Simulation summary

With RPA@r²SCAN, we obtain for Zn2Si [No. 225] a formation energy from the elements of 0.15 eV per atom.

Calculations on Zr3MoSe2Te6 [No. 10] with rev-vdW-DF2 yield a formation energy from the elements of -0.77 eV per atom.

Calculations on V4FeS4 [No. 87] with PET-OMat-S (machine-learned potential) yield a formation energy from the elements of -0.81 eV per atom.

Calculations on TiAg2Al [No. 225] with PET-OMat-S (machine-learned potential) yield a formation energy from the elements of -0.10 eV per atom.

Calculations on CuAl4Sb4Te [Cm] with vdW-DF2 (remark: doubtful: it includes the strain energy of another functional's geometry) yield a formation energy from the elements of -0.21 eV per atom.

With WC, we obtain for LaInHgSe3 [No. 63] a formation energy from the elements of -1.01 eV per atom.

With BEEF-vdW, we obtain for NiLi8 [I4/mmm] a formation energy from the elements of 0.02 eV per atom.

With LDA, we obtain for RuNi3SiGe [No. 187] a formation energy from the elements of -0.30 eV per atom.

Calculations on FeCoAl [No. 156] with PET-OMat-S (machine-learned potential) yield a formation energy from the elements of -0.36 eV per atom.

Calculations on Pt5PdZn4 [No. 123] with MACE-MPA-0 (machine-learned potential) yield a formation energy from the elements of -0.47 eV per atom.

With r²SCAN+rVV10, we obtain for Sr2Pt3CuSn4 [No. 115] (remark: doubtful: it includes the strain energy of another functional's geometry) a formation energy from the elements of -0.77 eV per atom.

Calculations on RbNa2Bi [No. 225] with WC yield a formation energy from the elements of -0.45 eV per atom.

With PET-OMat-S (machine-learned potential), we obtain for Ca3MgZn2N2Bi2 [Pm] (remark: doubtful: it relaxed to a cell whose proportions differ from the given one's by over 8%) a formation energy from the elements of -0.55 eV per atom.

With rSCAN, we obtain for IrCuNi2Al4 [No. 166] (remark: doubtful: it includes the strain energy of another functional's geometry) a formation energy from the elements of -0.67 eV per atom.

Calculations on Au3InSn3 [R-3] with r2SCAN yield a formation energy from the elements of -0.06 eV per atom.

Calculations on LuScO3 [R3m] with r2SCAN yield a formation energy from the elements of -3.81 eV per atom.